compound	space group	system	functional	remark	net magnetic moment μ [Bohr magnetons per atom]
NiCrP	Pnma, No. 62	(010) surface plane, 5.2 Å film	r2SCAN	not the ground state	1.06
WMoNb2V4Te16	Amm2, No. 38	-	rVV10	-	0.15
Rh12Mn2WCr	I4/mmm, No. 139	-	vdW-DF2	-	0.44
SnTi2	-	(10-10)-oriented slab, about 8 Å thick, with Si for the outermost Sn	PBEsol	-	0.14
Fe4Co3PtNi2	P4mm	-	PBEsol	-	1.78
Al2FeSc	P4/mmm, No. 123	(110) surface plane, 6.2 Å film	r2SCAN+rVV10	-	0.65
GdCsTe4	P4/nbm, No. 125	-	HISS	-	1.17
CuSiO3 (copper metasilicate)	Pmma, No. 51	-	HSE06+D3(BJ)	not the ground state	0.20